Computed values

Al3Cu2Ru (P4/mmm) by HSE06 hybrid DFT → bulk modulus 148 GPa
V7Rh (Im-3m) by MACE-MPA-0 (machine-learned potential) → bulk modulus 201 GPa
CHf2Mg (P6_3/mmc) by MACE-MPA-0 (machine-learned potential) → bulk modulus 83 GPa
N2TaTi (Pmmn) by DFT (PBEsol) → bulk modulus 321 GPa
IrNiPb4 (P4/mmm) by PET-OMat-S (machine-learned potential) → bulk modulus 65 GPa
CaLa2Ga3 (P4/mmm) by BEEF-vdW → bulk modulus 44 GPa
MgNi4Sb (F-43m) by PET-OMat-S (machine-learned potential) → bulk modulus 127 GPa
La2O2Zn (I4/mmm) by DFT (PBEsol) → bulk modulus 57 GPa
GeSc3Te2 (P-3m1) by DFT (PBEsol) → bulk modulus 71 GPa
Ca2MgNSb (P4/mmm) by DFT-LDA → bulk modulus 74 GPa
Co3Fe2Mn (P4mm) by SevenNet-0 (machine-learned potential) → bulk modulus 164 GPa
GaLaZn3 (I4mm) by DFT (PBEsol) → bulk modulus 81 GPa
ordered Hf0.5Ti1.5Zr2N (Fmmm) by PET-MAD-S 1.6 (machine-learned potential) → bulk modulus 135 GPa
Ruddlesden-Popper Cd2Cl7Rb3 by HISS+SOC → bulk modulus 25 GPa
AgIn2NaS4 (I-4) by MACE-MPA-0+D3(BJ) (machine-learned potential) → bulk modulus 45 GPa
In2Se4Zn (P-42m) by HISS → bulk modulus 41 GPa
Ca2NiPd (Fm-3m) by HSE06 hybrid DFT → bulk modulus 52 GPa
AuO2Y (R-3m) by DFT-LDA → bulk modulus 137 GPa
Ba2Ca2O2SeTe (P3m1) by DFT (PBEsol) → bulk modulus 44 GPa
C2GaO6Rb (R-3) by HSE06 hybrid DFT → bulk modulus 61 GPa
ordered CdSnAs1.5Sb0.5 (C2) by DFT (PBEsol) → bulk modulus 51 GPa
Ag3Al4CuMg4 (P2/m) by DFT (PBEsol) → bulk modulus 83 GPa
Be2BiLi2P (P4mm) by PET-OMat-S (machine-learned potential) → bulk modulus 49 GPa
Ba2CaO6W (I4/m) by PET-OMAD-S (machine-learned potential) → bulk modulus 117 GPa